First-principles data

compound  case  theory  remark  result
low-cristobalite SiO2 (101) facet carrying trimethylsilyloxy groups at 2.4/nm² and OH at 2.4/nm²  O atom (in C3H6O2; bonded to H and C) of reacted EtCOOH (turned into C4H9O2 (with CH3 from the slab, on Si)), coverage 0.61 per nm²  r²SCAN ΔSCF on r²SCAN+rVV10 geometries  its lab check passed, but had no case like this; one of several forms of this termination; other products may be lower  O 1s binding energy (referenced to the vacuum level of the adsorbate-free surface, calibrated to one measured line) 537.63 eV; ΔBE(O 1s) vs. the substrate peak 0.36 eV; initial-state component of the O 1s binding energy shift with respect to the substrate line -0.08 eV; final-state contribution to the O 1s core-level shift relative to the substrate peak 0.44 eV
hydroxylated monoclinic HfO2(-111) surface (2.3 terminal OH/nm², 2.3 bridging OH/nm²)  surface O atom (bonded to 2 H and Hf; 0.2 Å above the adsorbate-free surface's top heavy atom) beside intact adsorbed MoOCl4, coverage 0.76 per nm²  HSE06 ΔSCF on r²SCAN+rVV10 geometries  its lab check passed, but had no case like this; partly dissociated, with a bond stretched by over 18%; a bond of the surface opens  O 1s binding energy (referenced to the vacuum level of the adsorbate-free surface, calibrated to one measured line) 539.39 eV; ΔBE(O 1s) vs. the substrate peak 4.19 eV
a-Al2O3 functionalized with OH at 7.2 groups/nm²  surface O atom (bonded to 3 Al; accepting an H bond from O; 3.0 Å below the adsorbate-free surface's top heavy atom) beside intact adsorbed BF3, coverage 0.90 per nm²  r²SCAN ΔSCF on r²SCAN+rVV10 geometries  its lab check passed, but had no case like this; one small patch, and a learned potential made the glass; the surface is metastable, as it has a lower form; a bond of the surface opens  O 1s binding energy (referenced to the vacuum level of the adsorbate-free surface, calibrated to one measured line) 536.00 eV; ΔBE(O 1s) vs. the substrate peak -0.03 eV; initial-state component of the O 1s binding energy shift with respect to the substrate line -0.19 eV; final-state contribution to the O 1s core-level shift relative to the substrate peak 0.16 eV